At the GGA-PBEsol level, the (100) surface of Sr5CaZn6 [Cmmm] (8.0 Å film) shows a density of states N(E) averaged over approximately E_F ± 0.2 eV of 0.877 states/eV per atom.
At the GGA-PBEsol level, the (100) surface of Ag₂H₂F₅ [Immm, orthorhombic] (5.3 Å film) shows a density of states N(E) averaged over approximately E_F ± 0.2 eV of 0.573 states/eV per atom.
According to r2SCAN+SOC, the (110) surface of Ta₄NbW [P4/mmm, tetragonal] (9.2 Å film) (remark: doubtful) has a density of states N(E) averaged over approximately E_F ± 0.2 eV of 1.031 states/eV per atom.
According to N12, the (10-10) surface of MAX-phase Ti₂GaN (12.9 Å film) has a density of states N(E) averaged over approximately E_F ± 0.2 eV of 0.723 states/eV per atom.